Computed values

Task: estimate the r²SCAN+rVV10 result for a 2D form of MgSn2O3 [Pmmn] (2-layer-thick film).
Answer: theoretical lowest direct bandgap 2.135 eV

Q: What does BEEF-vdW give for a 2D form of ordered Zr0.75Ti0.25S2?
A: The conduction band minimum below the vacuum level is 5.83 eV.